{"compound": "As4Se7Sn", "space_group": "No. 164", "system": "free holes", "method": "r2SCAN + spin-orbit coupling", "remark": "The undoped crystal's own electrons and holes change the coefficient by 10 μV/K or more up to 10¹⁸ per cm³ at 300 K, up to 10¹⁹ at 600 K and up to 10²⁰ at 900 K, and the second set's often at heavier doping and lower temperature too. Those values, of which some even have their sign reversed, hang on the gap, and on giving electrons and holes the same relaxation time. r2SCAN usually makes a gap too narrow. HSE06 gives these bands a gap of 0.42 eV", "Seebeck coefficient at room temperature and a carrier concentration of 1e+21 cm⁻³ [μV/K]": 45}
{"compound": "CrNi2Rh3", "space_group": "No. 65", "method": "r2SCAN + spin-orbit coupling", "magnetocrystalline anisotropy constant [MJ/m³]": 1.27, "anisotropy energy E_ani [meV per magnetic atom]": 0.20}
{"compound": "tetragonal O3PbTi", "system": "titanium-on-lead antisite", "method": "r2SCAN with HSE06 band edges", "remark": "further charges may be stable", "classical hole capture barrier from the configuration coordinate diagram (initial charge +1) [eV]": 0.27}
{"compound": "Cu2MgS3SeSi", "space_group": "No. 8", "method": "DFT-r2SCAN", "remark": "signs depend on the cell's orientation", "second-order non-linear optical coefficient d32 [pm/V]": -2.13}
{"compound": "BaLa2Ni9", "space_group": "No. 166", "method": "r2SCAN + spin-orbit coupling", "orbital magnetic moment of barium with spins along c [μ_B]": -0.003, "Ba orbital moment for magnetization along the a axis [μ_B]": -0.001}
{"compound": "B12H12K2", "space_group": "No. 202", "system": "T = 600 K", "method": "DFT-r2SCAN", "median free path of the heat carriers [nm]": 2.6, "thermal-conductivity-weighted median phonon lifetime [ps]": 0.94}
{"compound": "Na4O4Pb", "space_group": "No. 2", "system": "manganese substitutional on lead", "method": "r2SCAN with HSE06 band edges", "remark": "further charges may be stable", "classical barrier for electron capture by multiphonon emission at a center of charge +2 [eV]": 0.60}
{"compound": "ClH2O2Tm", "space_group": "No. 11", "system": "T = 300 K", "method": "r2SCAN+rVV10", "frequency ω at which the normalized cumulative κL of 100 nm grains reaches 90% [1/cm]": 201}
{"compound": "Ca4IrZn3", "space_group": "No. 25", "system": "193Ir Mössbauer spectroscopy", "method": "DFT-r2SCAN", "electric quadrupole splitting at the iridium nucleus [mm/s]": 1.94, "EFG tensor eigenvalue Vzz for Ir [×10²¹ V/m²]": 11.4, "η of the EFG at Ir": 0.83}
{"compound": "La6RuSn2", "space_group": "No. 189", "system": "99Ru Mössbauer spectroscopy", "method": "DFT-r2SCAN", "quadrupolar coupling constant at the Ru nucleus [mm/s]": 0.18, "EFG tensor eigenvalue Vzz for Ru [×10²¹ V/m²]": 2.28, "η of the EFG at Ru": 0.00}
{"compound": "AgBi4F13", "space_group": "No. 82", "system": "oxygen substitutional on fluorine, Wyckoff 2c, x = 0, y = 0.5, z = 0.25, in the chemical potential limit that most favors the defect", "method": "r2SCAN with HSE06 band edges", "remark": "further charges may be stable", "ΔEf(q = 0) with the Fermi energy at the VBM [eV]": 1.51}
{"compound": "Br4I3Nb3Se", "space_group": "No. 156", "method": "r2SCAN+rVV10", "one-dimensional rms displacement of Nb atoms at 0 K [Å]": 0.036, "one-dimensional rms displacement of Se atoms at 0 K [Å]": 0.040, "one-dimensional rms displacement of I atoms at 0 K [Å]": 0.040, "one-dimensional rms displacement of Br atoms at 0 K [Å]": 0.045}